When regular Si–O bond near the interface between amorphous SiO2 and amorphous HfO2 on top of it (1.3 Å into the amorphous SiO2 from interface 1, total charge 0, reaction: among the atoms of Si-O + NH3, a step that breaks Hf-O, Hf-O, Si-O, Si-N and N-H and forms Si-N and O-H) is calculated with HISS (remark: one path at one site in one model; may include a change elsewhere in the stack; not checked against measurements), the relative energy of the initial state (zero: separated neutral site and NH3 gas molecule) is 0.37 eV and the final-state energy on the reaction path, measured from the unreacted neutral site and isolated NH3 is 0.73 eV.
We ran RPBE on an O vacancy near the interface of SiO2 on Si0.75Ge0.25(001) at the in-plane lattice constant of Si (0.9 Å into the Si0.75Ge0.25 from interface 1, total charge 0, reaction: among the atoms of Si-Si + NH3, a step that breaks N-H and forms Si-H) (remark: one path at one site in one model; not checked against measurements) and found that its relative energy of the initial state (zero: separated neutral site and NH3 gas molecule) is 0.45 eV and its final-state energy on the reaction path, measured from the unreacted neutral site and isolated NH3 is 0.38 eV.
When an ordinary near-interfacial Si-Si bond in atomistic model 2 of SiO2 on a Si(001) substrate (1.9 Å into the Si from interface 1, total charge 0, reaction: Si-Si + NH3 → Si-NH2 + H-Si) is calculated with DFT-r2SCAN (remark: one path at one site in one model; an end point may not be fully relaxed; the path dips below its start; not checked against measurements), the relative energy of the initial state (zero: separated neutral site and NH3 gas molecule) is 0.07 eV.